First-principles data

| Crystal | Space group | System | Method | Remark | Result |
|---|---|---|---|---|---|
| RuRhGa2 | Fm-3m | - | TM | doubtful | mean Fermi velocity 8.044 10⁵ m/s |
| ScBiS3 | R3c, rhombohedral | +1.6% uniaxial strain along [1-100] | r²SCAN | - | calculated smallest direct gap 1.937 eV |
| ZrTiPt2Si2 | P-4m2, tetragonal | - | PET-OMAD-S (machine-learned potential) | - | bulk modulus 170 GPa |
| Ba2ZnSeO6 | Fm-3m | -1.2% biaxial strain in the (001) plane | PET-MAD-S 1.6+D3(BJ) (machine-learned potential) | - | lowest optical phonon at the zone centre (negative if imaginary) 90.76 cm⁻¹ |